Computed values

compound	system	method	remark	Bader charge of the reacting W atom at the transition state [e]	Bader charge of the reacting C atom at the transition state [e]	Bader charge of the reacting H atom at the transition state [e]
bare W(110)	reaction Hf(NEtMe)4 → C12H31HfN4* + H* (by C-H scission; Hf(NEtMe)4 = tetrakis(ethylmethylamido)hafnium) at a full inhibitor layer of (dimethylamino)trimethylsilane (bound by SiMe3(NMe2) → SiC5H14N* + ½ H2; 2.0 per nm²), 1.48 nm² cell	r2SCAN+rVV10	the inhibitors move aside, over an unknown barrier	0.26	-0.25	-0.15